Computed values

DFT (r2SCAN) predicts that the 18 O atoms (those within 4 Å of the defect) at an O vacancy with one H 3.5 Å away (charge -1; as H on metal; the missing O was bonded to 1 Ga and 3 Zn; the metals nearest to the vacant site are Zn at 1.5 Å, Ga at 1.7 Å, Zn at 2.0 Å, In at 3.3 Å and Ga at 3.5 Å) in amorphous indium gallium zinc oxide with an atomic ratio of In:Ga:Zn = 3:2:1 (remark: not checked against measurements; a learned potential made the glass; metals trap two of the electrons, and in HSE06 such forms are almost never as stable as charge +1; without the cell's charged background, about 0.2 eV higher per unit of positive charge) has a mean initial-state O 1s binding-energy shift (relative to the same atoms without the defect) of 0.01 eV.
rev-vdW-DF2//r2SCAN+rVV10 gives the reaction HCl(g) → HCl(surface, split or whole) on GaN(0001) with 75% of the surface Ga atoms terminated by NH$_{2}$ and 25% by NH$_{3}$, after adsorption of 1.0 HCl/nm² (in-plane supercell area: 1.05 nm2) (remark: not checked against measurements; a rebuilt layer, which a real surface needn't reach; the polar slab has an unscreened field) a mean reaction energy (from zero up to this coverage) of -1.31 eV.